Calculations on Ag4CuGaAs in P4/mmm with SevenNet-0 (machine-learned potential) (remark: doubtful: it relaxed to a cell whose proportions differ from the given one's by over 8%) yield a minimum optical phonon frequency ω_min at the Γ point (imaginary modes negative) of 53.30 cm⁻¹.